Computed values

## monolayer of NbOI2-structured NbOClI with its Cl above and its I below, initialized with a polar distortion and relaxed
r2SCAN+rVV10 results
remark: not checked against measurements
shortest Nb–O bond length for 6-coordinate Nb: 1.83 Å
longest Nb–O contact around Nb in 6-fold coordination: 2.05 Å
shortest Nb–Cl bond length for 6-coordinate Nb: 2.47 Å
longest Nb–Cl contact around Nb in 6-fold coordination: 2.59 Å
shortest Nb–I bond length for 6-coordinate Nb: 2.75 Å
longest Nb–I contact around Nb in 6-fold coordination: 2.86 Å